compound & space group & system & lab value & functional & remark & result \\
\hline
Pd5Pt2Zn4 & C2/m & - & - & r2SCAN & - & main component V$_{zz}$ of the EFG tensor at Pt -7.85 ×10²¹ V/m²; platinum electric field gradient (EFG) asymmetry parameter 0.22 \\
stannite CdCu$_2$SiTe$_4$ & - & - & - & GW (G₀W₀@r2SCAN) & - & calculated minimum direct band gap 1.35 eV; calculated band gap with SOC 1.18 eV; calculated minimum vertical band gap in the presence of SOC 1.18 eV \\
Be2Sn2As3P & C2 & - & - & r2SCAN & - & rms displacement of Be along the a axis at 298 K 0.094 angstrom; rms displacement of Be along the b axis at 298 K 0.096 angstrom; root-mean-square displacement of beryllium along the c axis at 298 K 0.096 angstrom; rms displacement of Sn along the a axis at 298 K 0.085 angstrom; rms displacement of Sn along the b axis at 298 K 0.084 angstrom; root-mean-square displacement of tin along the c axis at 298 K 0.084 angstrom \\
ZrF$_4$ & P2$_1$/c, No. 14 & interstitial Cu atom ($\mathrm{Cu_{i}}$), growth conditions most conducive to defect formation & - & r2SCAN with HSE06 band edges & further charges may be stable & formation energy with the Fermi level at midgap 0.55 eV \\
Al$_2$Ca$_3$N$_4$ & C2/c, No. 15 & antisite N on the Al sublattice ($\mathrm{N_{Al}}$) & - & r2SCAN with HSE06 band edges & - & 300 K emission peak width (FWHM) for capture of a VBM hole by the -1 charge state 0.60 eV \\
IrNi$_6$Mn & P4/mmm, No. 123 & - & - & r2SCAN & - & main component V$_{zz}$ of the EFG tensor at Ir 3.53 ×10²¹ V/m²; iridium electric field gradient (EFG) asymmetry parameter 0.00 \\
Al$_2$IrCa & Pnma, No. 62 & - & - & r2SCAN & - & main component V$_{zz}$ of the EFG tensor at Ir 16.7 ×10²¹ V/m²; iridium electric field gradient (EFG) asymmetry parameter 0.42 \\
IrHf$_2$Ge$_2$ & C2/m, No. 12 & 193Ir Mössbauer spectrum & - & r2SCAN & - & Mössbauer quadrupole splitting of iridium 2.22 mm/s; main component V$_{zz}$ of the EFG tensor at Ir 12.6 ×10²¹ V/m²; iridium electric field gradient (EFG) asymmetry parameter 0.95 \\
AuVTi & P4/nmm, No. 129 & - & - & r2SCAN & - & T$_{CW}$ -60 K \\
Te$_2$O$_5$(001) deposited on BP(110) & - & - & - & r2SCAN+rVV10 & - & dipole-induced potential shift at the interface -0.32 eV \\
Ca2CoRuO6 & P-1 & - & - & r2SCAN+U & - & effective mass of electrons in the [101] direction 0.53 m₀; electron effective mass at 4° from [10$\bar{1}$] 4.6 m₀; electron effective mass m* along a direction tilted 4° from the reciprocal axis b* 22 m₀ \\
GaNaH$_3$BP$_2$O$_{10}$ & C2/c, No. 15 & holes & - & r2SCAN+SOC & The holes are so heavy that they may hop rather than move in bands, which the calculation assumes & (S²σ/τ)_max at T = 300 K 10 ×10¹⁰ W/(m K² s); (S²σ/τ)_max at T = 600 K 12 ×10¹⁰ W/(m K² s); (S²σ/τ)_max at T = 900 K 12 ×10¹⁰ W/(m K² s) \\
CuAuAl2Te4 & I-4 & - & - & r2SCAN+rVV10 & - & main component V$_{zz}$ of the EFG tensor at Au 1.02 ×10²¹ V/m²; gold electric field gradient (EFG) asymmetry parameter 0.00 \\
Ce2H4Se & R-3m & - & - & r2SCAN & - & elastic constant C$_{11}$ 157 GPa; elastic constant C$_{12}$ 40.2 GPa; elastic constant C$_{13}$ 28.3 GPa; elastic constant C$_{33}$ 142 GPa; elastic constant C$_{44}$ 35.1 GPa; elastic constant C$_{14}$ 2.9 GPa \\
Ga$_4$Ir$_4$Ni$_5$ & I4/m, No. 87 & 193Ir Mössbauer spectrum & - & r2SCAN & - & Mössbauer quadrupole splitting of iridium 0.76 mm/s; main component V$_{zz}$ of the EFG tensor at Ir 4.81 ×10²¹ V/m²; iridium electric field gradient (EFG) asymmetry parameter 0.39 \\
AuPtPd$_2$Sc$_4$ & R$\bar{3}$m, No. 166 & - & - & r2SCAN & - & main component V$_{zz}$ of the EFG tensor at Au -0.59 ×10²¹ V/m²; gold electric field gradient (EFG) asymmetry parameter 0.00; magnitude of the Au quadrupole coupling constant 7.74 MHz; highest pure quadrupole resonance frequency of gold 3.87 MHz \\
GaFe$_6$Ge & P4/mmm, No. 123 & - & - & r2SCAN+SOC & - & MAE density -1.06 MJ/m³; magnetocrystalline anisotropy energy -0.11 meV per magnetic atom \\
Cu$_2$LaF$_8$ & C2, No. 5 & - & - & r2SCAN & - & electronic DOS at the Fermi energy 0.17 per eV per atom \\
SiO$_2$ & P2$_1$/c, No. 14 & at a temperature of 300 K & SiO2 (quartz, P3121): thermal conductivity = 7.25 W/(m K) (in the basal plane, 273 K), thermal conductivity = 10 W/(m K) (single crystal, along c, 300 K) & r2SCAN & - & lattice contribution to the thermal conductivity parallel to a 3.9 W/m·K; phonon thermal conductivity along b 5.7 W/m·K; lattice thermal conductivity κ$_l$ in the c direction 4.4 W/m·K \\
Mg2NiAu4 & I4/mmm & 197Au Mössbauer spectrum & - & r2SCAN & - & Mössbauer quadrupole splitting of gold 2.84 mm/s; main component V$_{zz}$ of the EFG tensor at Au 23.6 ×10²¹ V/m²; gold electric field gradient (EFG) asymmetry parameter 0.93 \\
Sb$_2$Te(0001) deposited on Pd$_3$Te$_2$(021) & - & - & - & r2SCAN+rVV10 & - & ideal work of separation (W$_{sep}$) 0.77 J m⁻²; Φ(Sb$_2$Te) − Φ(Pd$_3$Te$_2$) -0.15 eV \\
NbP(001) deposited on Sr$_2$ZnN$_2$(001) & - & - & - & r2SCAN+rVV10 & this method failed a lab check: work of separation & ideal work of separation (W$_{sep}$) 0.85 J m⁻² \\
Ga$_4$AgIrY$_2$ & Amm2, No. 38 & - & - & r2SCAN & - & main component V$_{zz}$ of the EFG tensor at Ir 12.2 ×10²¹ V/m²; iridium electric field gradient (EFG) asymmetry parameter 0.57; magnitude of the Ir quadrupole coupling constant 240 MHz; highest pure quadrupole resonance frequency of iridium 126 MHz \\
Cr$_2$LaSi$_2$C & P4/mmm, No. 123 & - & - & r2SCAN & - & T$_{CW}$ 336 K \\
In$_4$AuIr$_2$ & R$\bar{3}$m, No. 166 & - & - & r2SCAN & - & main component V$_{zz}$ of the EFG tensor at Ir -21.6 ×10²¹ V/m²; iridium electric field gradient (EFG) asymmetry parameter 0.00; magnitude of the Ir quadrupole coupling constant 425 MHz; highest pure quadrupole resonance frequency of iridium 213 MHz; main component V$_{zz}$ of the EFG tensor at Au -45.5 ×10²¹ V/m²; gold electric field gradient (EFG) asymmetry parameter 0.00 \\
HfIr4Zn2Sn & P4/mmm & 193Ir Mössbauer spectrum & - & r2SCAN & - & Mössbauer quadrupole splitting of iridium 2.38 mm/s; main component V$_{zz}$ of the EFG tensor at Ir 15.4 ×10²¹ V/m²; iridium electric field gradient (EFG) asymmetry parameter 0.13 \\
FeNi9Sn2 & P4/mmm & - & - & r2SCAN+SOC & - & MAE density -0.027 MJ/m³; magnetocrystalline anisotropy energy -0.0041 meV per magnetic atom \\
Pu$_2$PdBaS$_4$ & Cmcm, No. 63 & - & - & r2SCAN & - & VBM offset between the two spin channels 0.29 eV; onset of opposite-spin states above the bottom of the conduction band 0.71 eV \\
V$_2$Ta$_3$B$_6$ & Cmmm, No. 65 & - & - & r2SCAN & - & Re ε$_r$ at 633 nm wavelength 0.09 \\
Bi$_3$Ba$_4$NaO$_{12}$ & Im$\bar{3}$m, No. 229 & holes & - & HSE06+SOC & - & thermopower at 300 K for a doping level of 1e+18 cm⁻³ 797 uV/K; thermopower at 300 K for a doping level of 1e+19 cm⁻³ 599 uV/K; thermopower at 300 K for a doping level of 1e+20 cm⁻³ 400 uV/K; thermopower at 300 K for a doping level of 1e+21 cm⁻³ 201 uV/K \\
GaSr$_2$ & Cmcm, No. 63 & - & - & r2SCAN & - & energy of cohesion 2.46 eV per atom; DOS(E$_F$) 0.83 per eV per atom; unenhanced Sommerfeld coefficient γ 5.85 mJ/(mol K²); ρ 3.43 g/cm^3 \\
Ag$_2$PtNi & P4mm, No. 99 & - & - & r2SCAN+SOC & - & local orbital moment on Pt for spin quantisation along the c axis 0.100 μ_B; Ni orbital moment for magnetization along [110] 0.049 μ_B \\